crystal	system	functional	remark	result
methanol vapor adsorbed on unpassivated Ni(100)	undissociated, 1.04 molecules/nm²	RPBE	the same calculation in r2SCAN+rVV10 missed its lab check	electronic adsorption energy ΔE_ads, exothermic negative -0.16 eV
Al(CH3)3 adsorbed on Al-terminated γ-TiAl(110) precovered with 17.5 Al per nm²	periodic surface cell of 1.37 square nanometres	r2SCAN+rVV10//rev-vdW-DF2	the same calculation in rev-vdW-DF2 missed its lab check on clean surfaces; an adsorbed state may be short-lived; the slab's lower magnetic state isn't used	adsorbate binding energy (negative = attractive) -0.98 eV; ΔΔE_ads vs. clean surface (positive = weaker binding) 0.22 eV
Si₂H₆ on the unpassivated (10-10) face of wurtzite ZnO	undissociated, 0.75 molecules/nm²	HSE06-D3//r2SCAN+rVV10	not checked against measurements; at best metastable, as a reacted form is lower in r2SCAN+rVV10	electronic adsorption energy ΔE_ads, exothermic negative -0.91 eV
octafluorocyclobutane adsorbed on fluorinated β-Ga2O3(010), with 2.9 terminal F and 8.7 bridging F per nm²	undissociated, 0.73 molecules/nm²	HSE06-D3//r2SCAN+rVV10	not checked against measurements; the surface is metastable, as it has a lower form	electronic adsorption energy ΔE_ads, exothermic negative -0.44 eV
MoO2I2 adsorbed on Mo(321) precovered with 7.2 CH3 per nm²	1.11 nm² cell	RPBE//rev-vdW-DF2	the same calculation in rev-vdW-DF2 missed its lab check on clean surfaces; the layer rearranges into a higher form than its reference, and a lower one may exist; the search may have missed a lower arrangement of the layer	adsorbate binding energy (negative = attractive) -0.87 eV
CH3I adsorbed on Al-terminated NiAl(100)	-	RPBE//rev-vdW-DF2	the same calculation in rev-vdW-DF2 missed its lab check	adsorbate binding energy (negative = attractive) -0.22 eV; formation energy (gas-phase references: CH₄, HI, H₂) 0.51 eV
HCl adsorbate on Al-terminated Al₃Ta(110) bearing 8.6 Cl atoms nm⁻²	periodic surface cell of 1.4 square nanometres	RPBE//rev-vdW-DF2	the same calculation in rev-vdW-DF2 missed its lab check on clean surfaces; the surface itself rearranges; the layer has a lower arrangement that the search missed; may include a further rebuilding of the surface	adsorbate binding energy (negative = attractive) 0.02 eV; ΔΔE_ads vs. clean surface (positive = weaker binding) 0.07 eV
EtSH adsorbed on β-Si3N4(0001) with 6.0 Si-H and 6.0 NH per nm²	undissociated, 0.67 molecules/nm²	ωB97M-V//r2SCAN+rVV10	not checked against measurements	electronic adsorption energy ΔE_ads, exothermic negative -0.49 eV
I adatom on Rh(111) already carrying 3.0 CH₂CHCH₂ species/nm²	periodic surface cell of 1.01 square nanometres	optB88-vdW//rev-vdW-DF2	the same calculation in rev-vdW-DF2 missed its lab check on clean surfaces	adsorbate binding energy (negative = attractive) -3.23 eV; ΔΔE_ads vs. clean surface (positive = weaker binding) 0.09 eV
Al(EtCp)(CH3)2 adsorbed on Al-terminated Ni2Al3(10-11)	-	RPBE//rev-vdW-DF2	the same calculation in rev-vdW-DF2 missed its lab check; an adsorbate's ring lies on the surface, and has nearly left its metal	adsorbate binding energy (negative = attractive) -0.52 eV; energy of formation from Al(s), CH₄(g) and H₂(g) 8.82 eV
Sn(NMe2)4 adsorbed on fluorinated rutile TiO2(110), with 5.2 terminal F and 5.2 bridging F per nm²	undissociated, 0.87 molecules/nm²	rev-vdW-DF2//r2SCAN+rVV10	not checked against measurements; the gap nearly closes, so it's sensitive to the cell and method; depends on the slab's thickness; the surface is metastable, as it has a lower form	electronic adsorption energy ΔE_ads, exothermic negative -1.35 eV
EtOH adsorbed on GaAs(100)-(2×2), ending in As-S pairs	undissociated, 0.78 molecules/nm²	HSE06-D3//r2SCAN+rVV10	not checked against measurements	electronic adsorption energy ΔE_ads, exothermic negative -0.62 eV
RhF6 adsorbed on Al/Rh-terminated RhAl(110) precovered with 4.0 C2H5 per nm²	1.01 nm² cell	r2SCAN+rVV10//rev-vdW-DF2	the same calculation in rev-vdW-DF2 missed its lab check on clean surfaces; the layer rearranges into a higher form than its reference, and a lower one may exist; an adsorbed state may be short-lived; it may split as it lands	adsorbate binding energy (negative = attractive) -7.54 eV
NO adsorbed on a Ru(0001) slab already carrying 1.9 chd per nm²	1.59 nm² cell, chd: 1,3-cyclohexadiene	optB88-vdW//rev-vdW-DF2	the same calculation in rev-vdW-DF2 missed its lab check on clean surfaces	adsorbate binding energy (negative = attractive) -2.99 eV
Al(iPr-amd)Cl2 adsorbed on Al/Cu-terminated η2-CuAl(001) (axes b < c < a)	iPr-amd: N,N'-diisopropylacetamidinate	r2SCAN+rVV10//rev-vdW-DF2	the same calculation in rev-vdW-DF2 missed its lab check	adsorbate binding energy (negative = attractive) -1.83 eV; formation energy with Al(s), CH₄(g), NH₃(g), HCl(g) and H₂(g) as reference species 1.94 eV
Si₂Cl₆ adsorbate on a C54-type TiSi₂(111) slab with Si termination and 1.7 preadsorbed C₆H₆ per nm²	periodic surface cell of 1.82 square nanometres	rev-vdW-DF2	this method missed its lab check on clean surfaces	adsorbate binding energy (negative = attractive) -0.72 eV
CH₃CH(CH₃)CH₃* on Al/Ru-terminated RuAl(110)	-	RPBE//rev-vdW-DF2	the same calculation in rev-vdW-DF2 missed its lab check	adsorbate binding energy (negative = attractive) 0.15 eV; ΔEf [CH₄(g)/H₂(g) reference] 2.52 eV
BCl₃* on bixbyite Y₂O₃(111) fluorinated to 9.3 F per nm²	undissociated, 0.52 molecules/nm²	RPBE-D3//r2SCAN+rVV10	not checked against measurements; one of several forms of this termination	electronic adsorption energy ΔE_ads, exothermic negative -1.93 eV
HBr on zinc-blende ZnS(110) covered by one H₂S per top-layer Zn, one third dissociated to SH + H	undissociated, 0.82 molecules/nm²	rev-vdW-DF2//r2SCAN+rVV10	not checked against measurements; at best metastable, as a reacted form is lower in r2SCAN+rVV10	electronic adsorption energy ΔE_ads, exothermic negative -0.36 eV
CHCCHCHCHO* on Pt(111)	-	rev-vdW-DF2	this method missed its lab check	adsorbate binding energy (negative = attractive) -3.29 eV; formation energy (gas-phase references: CH₄, H₂O, H₂) 5.82 eV
octafluorocyclobutane adsorbed on bare InP(110)	undissociated, 0.68 molecules/nm²	HSE06-D3//r2SCAN+rVV10	the same calculation in r2SCAN+rVV10 missed its lab check	electronic adsorption energy ΔE_ads, exothermic negative -0.38 eV
Al(dmap)(CH3)2 adsorbed on Al/Cu-terminated θ-CuAl2(101)	dmap: 1-dimethylamino-2-propoxide	optB88-vdW//rev-vdW-DF2	the same calculation in rev-vdW-DF2 missed its lab check	adsorbate binding energy (negative = attractive) -1.60 eV; formation energy with Al(s), CH₄(g), H₂O(g), NH₃(g) and H₂(g) as reference species 2.31 eV
Mo(CO)₆ adsorption on Si(100)-2×1 with a single F on each atom of every dimer	undissociated, 0.85 molecules/nm²	RPBE-D3//r2SCAN+rVV10	not checked against measurements	electronic adsorption energy ΔE_ads, exothermic negative -0.45 eV
Cl₂ adsorbate on a bare m-HfO₂(001) slab	undissociated, 0.95 molecules/nm²	ωB97M-V//r2SCAN+rVV10	not checked against measurements; partly dissociated, with a bond stretched by over 18%; the surface is metastable, as it has a lower form; at best metastable, as a reacted form is lower in r2SCAN+rVV10; a bond of the surface opens	electronic adsorption energy ΔE_ads, exothermic negative -0.55 eV